{"formula": "Ru2VTi3Si4", "sg": "Amm2, no. 38", "xc": "r2SCAN meta-GGA", "net moment [μB per atom]": 0.1}
{"formula": "CrV5", "sg": "Cmmm, no. 65", "xc": "PET-OMat-S (machine-learned potential)", "energy of formation [eV per atom]": 0.0}